Computed values

We ran HSE06+D3(BJ) on a Te-for-Cl substitution (2-fold site) in TaOCl2Br (C2/m, #12) (1 in 12) and found that its theoretical widest gap in the density of states around E_F is 1.983 eV, its theoretical energy gap between occupied and unoccupied states is 1.983 eV, its total magnetization of the cell is 1 μB and its largest atomic spin magnetic moment is 0.607 μB. When a Sn-for-As substitution in AsNbO4 (P-1, #2) (1 in 6) is calculated with rVV10, the theoretical widest gap in the density of states around E_F is 1.360 eV and the theoretical energy gap between occupied and unoccupied states is 0.127 eV. When the neutral La vacancy in BiLaLi2Se4 (P2/m, #10) (32-atom cell) is calculated with hybrid DFT (HSE06) (remark: doubtful: the moment doesn't fit the electron count, so bands are partly filled on this k-mesh), the theoretical widest gap in the density of states around E_F is 1.658 eV, the theoretical energy gap between occupied and unoccupied states is 0.000 eV, the total magnetization of the cell is 2.499 μB and the largest atomic spin magnetic moment is 0.227 μB. When a sheet of Hf3TiS5Se3 is calculated with hybrid DFT (HSE06), the theoretical widest gap in the density of states around E_F is 1.106 eV and the theoretical energy gap between occupied and unoccupied states is 1.106 eV. When the neutral Te vacancy (site 5 of 5) in Bi3SbSTe5 (Cm, #8) (30-atom cell) is calculated with HISS, the theoretical widest gap in the density of states around E_F is 0.638 eV and the theoretical energy gap between occupied and unoccupied states is 0.638 eV. When the neutral Ga vacancy (next to 1 As and 3 P) in ordered GaP0.75As0.25 (P2221, #17) (32-atom cell) is calculated with optB88-vdW, the theoretical widest gap in the density of states around E_F is 1.081 eV and the theoretical energy gap between occupied and unoccupied states is 0.000 eV. As measured, GaP0.75As0.25 (alloy, F-43m) has a band gap of 2.12 eV (300 K, indirect, single-crystal epitaxial film, optical measurement). When the neutral Lu vacancy in LuAP (Imma, #74) (40-atom cell) is calculated with hybrid DFT (HSE06), the theoretical widest gap in the density of states around E_F is 4.686 eV, the theoretical energy gap between occupied and unoccupied states is 0.395 eV, the total magnetization of the cell is 3 μB and the largest atomic spin magnetic moment is 0.769 μB. We ran hybrid DFT (HSE06) on a neutral native vanadium interstitial in VRbP2S7 (C2, #5) (33-atom cell) and found that its theoretical widest gap in the density of states around E_F is 1.744 eV, its theoretical energy gap between occupied and unoccupied states is 1.744 eV, its total magnetization of the cell is 5 μB and its largest atomic spin magnetic moment is 1.832 μB. When CdSbP (C2, #5) is calculated with RS-DDH, the theoretical widest gap in the density of states around E_F is 0.561 eV and the theoretical energy gap between occupied and unoccupied states is 0.561 eV. We ran SCAN+rVV10 on the neutral Sc vacancy in ordered Sc0.25Ga0.25Al0.5N (Cmmm, #65) (32-atom cell) and found that its theoretical widest gap in the density of states around E_F is 2.119 eV and its theoretical energy gap between occupied and unoccupied states is 0.000 eV. We ran DFT-PBEsol on a Nb-for-Th substitution in ThBaK2S4 (P2/m, #10) (1 in 4) and found that its theoretical widest gap in the density of states around E_F is 1.274 eV and its theoretical energy gap between occupied and unoccupied states is 0.365 eV. We ran CAM-B3LYP on WCo2Si3 (P-4m2, #115) and found that its theoretical widest gap in the density of states around E_F is 2.961 eV and its theoretical energy gap between occupied and unoccupied states is 2.961 eV.